| crystal | functional | remark | rate per path of exchange with a surface atom (25 °C) [s⁻¹] | rate per path of exchange with a surface atom (100 °C) [s⁻¹] | rate per path of exchange with a surface atom (250 °C) [s⁻¹] | rate per path of exchange with a surface atom (400 °C) [s⁻¹] |
|---|---|---|---|---|---|---|
| single Ru adatom on the Mo_0.75Pd_0.25 top layer of Mo(110) | transition-state theory on RPBE with r²SCAN+rVV10's prefactor | not checked against measurements; the added element's arrangement is assumed; the prefactor is assumed, and may be tenfold off | 0.27 | 100 | 91000 | 3.9e+06 |